Calculated properties

Calculations on a single Al adatom at a close-packed step of fcc Co(100) with RPBE yield an energy at the step's foot relative to the terrace of -0.491 eV.
Calculations on a surface C atom (bonded to 3 H, and to C of the adsorbate; 2.5 Å above the adsorbate-free surface's top heavy atom) beside reacted C2H4 (turned into C3H7 (with CH3 from the slab, on Si)) on Si(111) slab with every first-layer Si terminated by a single CH₃ (coverage 0.87 per nm²) with PBEsol ΔSCF on r2SCAN+rVV10 geometries (remark: other products may be lower) yield a core-level C 1s binding energy (from the vacuum level of the adsorbate-free surface, calibrated to one measured line) of 289.25 eV.
With r2SCAN+rVV10, we obtain for the band of the antisymmetric Pt-O stretch of O bonded to three Pt (2 modes per cell) at the reacting site after the step MoO2Cl2 → MoOCl2* + O* on bare Pt(111) surface (1.1 nm² cell) (remark: not checked against measurements; the product may have lower forms) an infrared intensity (per cell, field normal to the surface) of 0.0 km/mol.
With HSE06 ΔSCF on r2SCAN+rVV10 geometries, we obtain for a surface Hf atom (bonded to 6 O, and to F of the adsorbate; 3.7 Å below the adsorbate-free surface's top heavy atom) beside intact adsorbed MoF6 on F-terminated amorphous HfO₂ (6.7 F nm⁻²) (coverage 0.84 per nm²) (remark: its lab check passed, but had no case like this; one small patch, and a learned potential made the glass; the surface is metastable, as it has a lower form; its calibration, in a metal, may not carry over; a bond of the surface opens; less sure for a transition metal in a compound) a core-level Hf 4f7/2 binding energy (from the vacuum level of the adsorbate-free surface, calibrated to one measured line) of 22.18 eV.
Calculations on an α-In2Se3-type monolayer of In2S2Se (S-In-Se-In-S from the bottom) (relaxed from a polar start, fourfold metal below and sixfold above) with r2SCAN+rVV10 (remark: not checked against measurements; another form is lower than the polar one) yield a In-Se distance (In with 4 neighbors) of 2.50 Å, a In-S distance (In with 4 neighbors) of 2.52 Å, a In-S distance (In with 6 neighbors) of 2.55 Å and a In-Se distance (In with 6 neighbors) of 2.84 Å.
Calculations on the etch step (*Ge)2(*GeH)Ge(OH) + H2O(g) → (*Ge)(*GeH)Ge(OH)2 + *GeH (H2O breaking the Ge-Ge back bond) on slab of Ge(100)-(2×1) with one OH and one H bonded to every dimer, OH lining one side of the row and H the other (at the Ge that starts bonded to O at 1.80, Ge at 2.44, Ge at 2.45 and Ge at 2.52 Å, whose 2.45 Å bond breaks, 1.28 nm² cell) with transition-state theory on r2SCAN+rVV10 (remark: this method missed its lab check on barriers) yield a log10 of the rate of crossing the barrier in s⁻¹ (from the gas at 1 Torr, per free site, 250 °C) of -5.9, a log10 of the rate of crossing the barrier in s⁻¹ (from the gas at 1 Torr, per free site, 600 °C) of -2.5, a log10 of the rate constant of crossing the barrier in s⁻¹ (from the adsorbed state, 25 °C) of -12.8, a log10 of the rate constant of crossing the barrier in s⁻¹ (from the adsorbed state, 250 °C) of -2.1 and a log10 of the rate constant of crossing the barrier in s⁻¹ (from the adsorbed state, 600 °C) of 3.7.
Calculations on Ta(CH3)3(NH)Cl2 adsorbed on N-terminated ε-TaN(10-11) with RPBE//rev-vdW-DF2 (remark: the same calculation in rev-vdW-DF2 missed its lab check; some starts fell apart, so it may be short-lived) yield a formation energy (against Ta(s), CH4(g), HCl(g), NH3(g) and H2(g)) of -0.39 eV.
Calculations on a single Si atom on free-standing single-layer 1H-WS₂ with a monovacancy in the upper S plane with r2SCAN+rVV10 (remark: bonds of the sheet break open; the atom probably desorbs more easily than it passes; assumes that the spin changes freely) yield a zero-point correction to the barrier to pass through the sheet from where it lands (from above) of 0.01 eV.
With r2SCAN+rVV10 on rescaled rev-vdW-DF2 geometries, we obtain for inward diffusion of Cl at the Al-terminated Al3Ti(110) surface (1.4 Cl atoms/nm², from its most stable site on the surface to that 2.15 to 5 Å deep) (remark: not checked against measurements; the saddle leads to a state with a displaced host atom) an overall barrier (without zero-point energy) of 6.02 eV.
Calculations on anatase TiO2 (I41/amd) with Si on 3.12% of the Ti sites (9.1×10²⁰ cm⁻³) (periodic array of neutral dopants, at the undoped r2SCAN lattice, no spin-orbit coupling) with r2SCAN (remark: the same calculation in HSE06 missed its lab check; other states lie between the host-like edges) yield a theoretical change in the band gap on doping (between the host-like band edges) of 0.017 eV.
Calculations on an O atom (bonded to 1 In and 2 Zn; 3.79 Å from the defect) at an O vacancy with one H 3.5 Å away (charge -1; as H on metal; the missing O was bonded to 1 In, 1 Ga and 1 Zn; the metals nearest to the vacant site are Zn at 1.7 Å, In at 1.9 Å, In at 2.4 Å, Zn at 3.3 Å and In at 3.4 Å) in amorphous In-Ga-Zn oxide (In:Ga:Zn = 2:1:2) with LAK on r2SCAN geometries (remark: such values missed their lab check; a learned potential made the glass; it may ionize in a larger cell; metals trap two of the electrons, and in HSE06 such forms are almost never as stable as charge +1) yield a quadrupole coupling C_Q of ¹⁷O of 5.69 MHz.
With HSE06 on r2SCAN geometries, we obtain for an In atom (bonded to 6 O; 3.58 Å from the defect) at an O vacancy with one H 2.3 Å away (charge -1; as H on metal; the missing O was bonded to 1 In, 1 Ga and 1 Zn; the metals nearest to the vacant site are Ga at 1.6 Å, In at 1.8 Å, Zn at 2.6 Å, Zn at 2.9 Å and Ga at 3.4 Å) in In-Ga-Zn oxide (amorphous, 2:1:1 metal atomic ratio) (remark: such values missed their lab check, which had only other elements; a learned potential made the glass; metals trap two of the electrons, and in HSE06 such forms are almost never as stable as charge +1) a quadrupole coupling C_Q of ¹¹⁵In of -140 MHz.
Calculations on a ferroelectric Pca2_1 Hf₀.₅Zr₀.₅O₂(111) film sandwiched between Ru(0001) electrodes under short-circuit conditions (6 cation planes thick, ordered alloy, hcp Ru strained to fit the film, abrupt single-domain model, polarization counted from cubic fluorite, with Hf in place of all the outermost cations at its top interface, polarized away from the top interface) with PBEsol with a finer k-mesh on r2SCAN+rVV10 geometries (remark: the same calculation in HSE06 missed its lab check) yield an electron barrier (interface that the polarization points away from) of 1.49 eV, an electron barrier (interface that the polarization points toward) of 1.75 eV, a hole barrier (interface that the polarization points away from) of 2.53 eV and a hole barrier (interface that the polarization points toward) of 2.27 eV.
Calculations on Co(acac)2 adsorbed on Co/Si-terminated CoSi(100) precovered with 1.9 acac per nm² (1.56 nm² cell, acac: acetylacetonate) with rev-vdW-DF2 (remark: this method missed its lab check on clean surfaces; it binds differently on the clean surface) yield a change in adsorption energy from the clean surface (positive if weaker) of 1.90 eV.
With r2SCAN+rVV10, we obtain for Hf(NEtMe)4 adsorbed on bare rutile SnO2(110) (coverage 0.58 per nm², intact) (remark: not checked against measurements; partly dissociated, with a bond stretched by over 18%; depends on the slab's thickness; at best metastable, as a reacted form is lower in r2SCAN+rVV10) an adsorption energy (negative if bound) of -4.03 eV.
With LAK on r2SCAN geometries, we obtain for a Zn atom (with a share of the trapped electrons; neighbours O at 1.97, 2.04 and 2.13 Å; nearest metal In at 2.57 Å; 2.4 Å from the defect) at interstitial H (charge -1; as a hydroxyl; nearest metals Zn at 2.4 Å, Zn at 2.4 Å, Zn at 2.4 Å, Ga at 2.6 Å and In at 2.7 Å) in In-Ga-Zn oxide (amorphous, 1:3:2 metal atomic ratio) (remark: such values missed their lab check; a learned potential made the glass; metals trap two of the electrons, and in HSE06 such forms are almost never as stable as charge +1; includes a lasting rearrangement of the glass) a quadrupole coupling C_Q of ⁶⁷Zn of 16.4 MHz and a field-gradient asymmetry η of 0.88.
With LAK with a full core hole on r2SCAN geometries, we obtain for an O atom (neighbours Ga at 1.82 Å (which has 3 O), Ga at 1.84 Å (4 O); 2.78 Å from the defect) at an O vacancy (charge 0; the missing O was bonded to 1 In and 2 Ga; nearest metals Ga at 1.6 Å, Ga at 1.7 Å, In at 2.0 Å, Ga at 3.0 Å and Ga at 3.3 Å) in In-Ga-Zn oxide (amorphous, 1:4:1 metal atomic ratio) (remark: such values missed their lab check; a learned potential made the glass) a shift of the onset of the O K-edge absorption (relative to the same atom without the defect) of -0.76 eV and a shift of the centroid of the O K-edge absorption (relative to the same atom without the defect) of 0.12 eV.
Calculations on an O atom (bonded to 1 In and 3 Zn at 1.96 to 2.23 Å) in amorphous In-Zn oxide (In:Zn = 1:2) (defect-free, quenched sample 5) with r2SCAN with semicore states (remark: such values missed their lab check; a learned potential made the glass) yield a quadrupole coupling C_Q of ¹⁷O of 3.77 MHz.
With HSE06 + one-dimensional multiphonon theory, we obtain for a substitutional yttrium impurity at the zirconium site in m-zirconia (net spin 1 μB at charge 0 and 0 μB at charge -1) (remark: the same atoms are lower as another defect; the host also self-traps holes; from an extrapolated curve; near or past the s-wave limit, so it only shows fast capture; such values missed their lab check badly, and real capture can be far faster) a direct multiphonon capture cross-section at 300 K (hole capture at charge -1) of 1.9e-13 cm², a direct multiphonon capture cross-section at 150 K (hole capture at charge -1) of 2e-13 cm², a direct multiphonon capture cross-section at 450 K (hole capture at charge -1) of 1.8e-13 cm², a direct multiphonon capture coefficient at 300 K (hole capture at charge -1) of 1.2e-06 cm³/s and an activation energy of the capture cross-section near 300 K (hole capture at charge -1) of 0.00 eV.
With rev-vdW-DF2, we obtain for solid Hf(C12H28N2Si2)2 (C12H28N2Si2 has SMILES C[Si](C)(C)[N-]C1CCCCC1[N-][Si](C)(C)C) (molecular crystal, space group P31, 3 formula units per primitive cell, hypothetical packing copied from the Zr analogue) a density of 1.362 g/cm³, a lattice constant a of 10.271 Å and a lattice constant c of 27.692 Å.
Calculations on the reaction O-H* + O-BF2* → (O)2BF* + HF (later ligand exchange; following O-H* + BF3 → O-BF2* + HF; the grafted B is bonded to one O and one OH of the surface) on SiO₂ (amorphous, OH coverage 4.1 nm⁻²) (1.45 nm² cell) with HSE06-D3(BJ)//r2SCAN+rVV10 with a CCSD(T) cluster correction (remark: r2SCAN+rVV10 missed its lab check on barriers; one patch of a glass that a learned potential made) yield an activation barrier of 1.16 eV and a reverse barrier (from the adsorbed products) of 0.67 eV.
Calculations on Ta in place of one Si atom 4.6 Å below the Si/Ti-terminated C54-TiSi2(131) surface (axes a < b < c) with BEEF-vdW on rescaled rev-vdW-DF2 geometries (remark: the same calculation in rev-vdW-DF2 missed its lab check on pure metals) yield a substitution energy (Ta taken from solid Ta, Si returned to solid Si) of 1.57 eV.
Calculations on an O atom (bonded to 4 Zn; 3.03 Å from the defect) at interstitial H (charge -1; as a hydroxyl; nearest metals Zn at 2.2 Å, Zn at 2.4 Å, Zn at 2.4 Å, Zn at 2.5 Å and Zn at 2.6 Å) in amorphous Ga-Zn mixed oxide with a molar Ga-to-Zn ratio of 1:2 with r2SCAN (remark: such values missed their lab check; a learned potential made the glass; metals trap two of the electrons, and in HSE06 such forms are almost never as stable as charge +1; includes a lasting rearrangement of the glass; the sign means little, as η is near 1) yield a quadrupole coupling C_Q of ¹⁷O of 1.94 MHz and a field-gradient asymmetry η of 0.98.
With RPBE//r2SCAN+rVV10, we obtain for the etch step (*N)3Si(NH2) + HCl(g) → (*N)3SiCl + NH3(g) (HCl replacing NH2) on NH₂/NH-terminated a-Si₃N₄ (4.3 NH₂ nm⁻², 4.3 NH nm⁻²) (at the Si that starts bonded to N at 1.73, N at 1.73, N at 1.79 and N at 1.79 Å, whose 1.73 Å bond breaks, 1.16 nm² cell) (remark: not checked against measurements; its edge-sharing tetrahedra may be unusually reactive; one patch of a glass that a learned potential made; one site of one small amorphous model; the surface is metastable, as it has a lower form) a reaction energy (from the separated reactants to the separated products) of -0.50 eV, a reaction energy (from the separated reactants to the adsorbed products, before desorption) of -0.65 eV and a desorption energy of the gaseous product of 0.14 eV.
Calculations on a Ga atom (bonded to 4 O; 3.97 Å from the defect) at an O vacancy (charge +2; the missing O was bonded to 3 Ga; nearest metals Ga at 1.4 Å, Ga at 2.2 Å, Ga at 2.4 Å, Ga at 3.4 Å and Ga at 3.5 Å) in amorphous In-Ga mixed oxide with a molar In-to-Ga ratio of 1:5 with HSE06 on r2SCAN geometries (remark: such values missed their lab check; a learned potential made the glass; the structure isn't a minimum in HSE06; includes a lasting rearrangement of the glass; the sign means little, as η is near 1) yield a quadrupole coupling C_Q of ⁷¹Ga of -16.6 MHz.
With r2SCAN+rVV10, we obtain for the reaction Zn* + 2 F* + H2O(g) → Zn vacancy + ZnF(OH)(g) + HF(g) at a top Zn atom (originally bonded to 5 F) on ZnF2(110) (1.65 nm² cell) (remark: this method missed its lab check on which materials etch) an overall reaction energy per atom removed of 4.31 eV.
Calculations on the reaction Ge-Se + NH3 → Ge-NH2 + H-Se of one molecule with one Ge-Se bond in GeSe glass (at one 2.4 Å bond picked as typical, with the attacked Ge bonded to 2 Se and 2 Ge, and the leaving Se to 2 Ge at an angle of 96° to the bond) with r2SCAN+rVV10 (remark: a learned potential made the glass; other bonds change too; the attacked bond doesn't fully break) yield a zero-point correction to the reaction energy (from the free gas and the empty glass) of -0.01 eV.
With RPBE//r2SCAN+rVV10, we obtain for the etch step *Al + *OH + HCl(g) → *Al-Cl + H2O(g) (HCl turning OH into H2O; once the site has reacted with 1 HCl) on bare α-Al₂O₃(1-102) slab (1.22 nm² cell) (remark: not checked against measurements; includes a rearrangement after desorption) a desorption energy of the gaseous product of 0.83 eV.
Calculations on the ligand transfer F* + SiHCl(CH3)2 → H* + SiFCl(CH3)2, which hands H to a top Ga atom (originally bonded to 5 F) on GaF3(01-12) at its fivefold site (2.01 nm² cell) with rev-vdW-DF2//r2SCAN+rVV10 (remark: r2SCAN+rVV10 missed its lab check on barriers; a lower path may exist) yield an activation barrier (from the adsorbed state) of 0.88 eV, a transition-state energy (relative to the separated reactants) of -0.14 eV and a reverse barrier (from the adsorbed products) of 0.69 eV.
Calculations on Fe in solid solution in tungsten disilicide (I4/mmm, No. 139) (rich limits set by the pure elements or spontaneous vacancies, ignoring other compounds) with PBEsol on r2SCAN geometries (remark: not checked against measurements; may not be converged with the cell's size; this route is in doubt) yield an equilibrium activation energy of diffusion as an interstitial, from its most stable site (W-rich) of 5.22 eV and an equilibrium activation energy of diffusion as an interstitial, from its most stable site (Si-rich) of 6.56 eV.
Calculations on Ca segregated at the Σ5 (310)[001] symmetric tilt grain boundary in fcc Cu (substituting on the most compressed Cu site, one solute atom per 0.81 nm²) with r2SCAN (remark: this method missed its lab check) yield a segregation energy from a substitutional site in bulk Cu (negative if bound) of -0.44 eV.
Calculations on an extra O atom in amorphous VN (begun with parallel moments, mean over cells, without zero-point energy) with RPBE on rescaled PBEsol geometries (remark: not checked against measurements; a most stable site has a host atom moved to another place, and a lower one may have been missed; the magnetic state may change with the impurity at a site; the glass itself settled at a site, which makes this unsure; leaves out a cell with no converged saddle; for H in metallic glasses such barriers are mostly above the measured ones; a learned potential made the glass) yield an activation energy of diffusion of 2.59 eV.